Calculated properties

rev-vdW-DF2 gives the band of the O-H stretch of hydrogen-bonded OH bonded to Si (the lower in wavenumber of 2 such; 4 modes per cell) at the reacting site before the step O-H* + HfCl4 → O-HfCl3* + HCl on α-quartz SiO2(0001) surface with 9.7 geminal silanols/nm² (simulation cell of 1.4 nm²) (remark: not checked against measurements) an infrared intensity (per cell, field normal to the surface) of 23 km/mol.